Computed values

ZrAs$_2$O$_6$F$_2$ (P-3m1, no. 164), uniaxial [0001] strain of +2.4% / r²SCAN+D3(BJ) (remark: doubtful: it relaxed to a cell whose proportions differ from the given one's by over 8%) / calculated min. direct gap 4.466 eV